Computed values

| crystal | symmetry | method | result |
|---|---|---|---|
| orthorhombic HfNbMo4 | Cmmm, No. 65 | r2SCAN | free-carrier plasma frequency 6.23 eV; rms electron group velocity at EF 7.23 ×10⁵ m/s; bulk resistivity × electron mean free path 9.43 ×10⁻¹⁶ Ω m²; plasma frequency along the direction where it is lowest 4.91 eV; maximum plasma frequency 6.83 eV; resistivity × MFP along the best axis 7.95 ×10⁻¹⁶ Ω m² |
| hexagonal Zr3Ni4Si2 | P-62m, No. 189 | r2SCAN | free-carrier plasma frequency 3.15 eV; rms electron group velocity at EF 2.51 ×10⁵ m/s; bulk resistivity × electron mean free path 13.2 ×10⁻¹⁶ Ω m²; plasma frequency along the direction where it is lowest 2.16 eV; maximum plasma frequency 4.52 eV; resistivity × MFP along the best axis 6.35 ×10⁻¹⁶ Ω m² |
| monoclinic Pt3BiSbSe2 | C2/m, No. 12 | r2SCAN | free-carrier plasma frequency 3.42 eV; rms electron group velocity at EF 5.99 ×10⁵ m/s; bulk resistivity × electron mean free path 26.8 ×10⁻¹⁶ Ω m²; plasma frequency along the direction where it is lowest 2.46 eV; maximum plasma frequency 3.92 eV; resistivity × MFP along the best axis 20.6 ×10⁻¹⁶ Ω m² |
| tetragonal ScMg4In5 | P4/mmm, No. 123 | r2SCAN | free-carrier plasma frequency 5.89 eV; rms electron group velocity at EF 8.87 ×10⁵ m/s; bulk resistivity × electron mean free path 13.8 ×10⁻¹⁶ Ω m²; plasma frequency along the direction where it is lowest 3.81 eV; maximum plasma frequency 6.69 eV; resistivity × MFP along the best axis 11.2 ×10⁻¹⁶ Ω m² |
| AuCu3-type LaBi3 | - | r2SCAN+rVV10 | free-carrier plasma frequency 6.54 eV; rms electron group velocity at EF 9.63 ×10⁵ m/s; bulk resistivity × electron mean free path 11.6 ×10⁻¹⁶ Ω m² |
| hexagonal KNa11 | P6/mmm, No. 191 | r2SCAN | free-carrier plasma frequency 5.05 eV; rms electron group velocity at EF 9.09 ×10⁵ m/s; bulk resistivity × electron mean free path 18.0 ×10⁻¹⁶ Ω m²; plasma frequency along the direction where it is lowest 4.84 eV; maximum plasma frequency 5.43 eV; resistivity × MFP along the best axis 15.3 ×10⁻¹⁶ Ω m² |
| tetragonal Hf2FeCo | P4/mmm, No. 123 | r2SCAN | free-carrier plasma frequency 4.77 eV; rms electron group velocity at EF 5.73 ×10⁵ m/s; bulk resistivity × electron mean free path 12.6 ×10⁻¹⁶ Ω m²; plasma frequency along the direction where it is lowest 4.64 eV; maximum plasma frequency 4.84 eV; resistivity × MFP along the best axis 12.0 ×10⁻¹⁶ Ω m² |
| WPt6Ag | P4/mmm | r2SCAN | free-carrier plasma frequency 3.48 eV; rms electron group velocity at EF 3.42 ×10⁵ m/s; bulk resistivity × electron mean free path 15.9 ×10⁻¹⁶ Ω m²; plasma frequency along the direction where it is lowest 2.89 eV; maximum plasma frequency 3.74 eV; resistivity × MFP along the best axis 14.3 ×10⁻¹⁶ Ω m² |